Formula; Space group; Functional; Calculated bandgap [eV]
As3CsK; Fmmm; HSE06; 0.78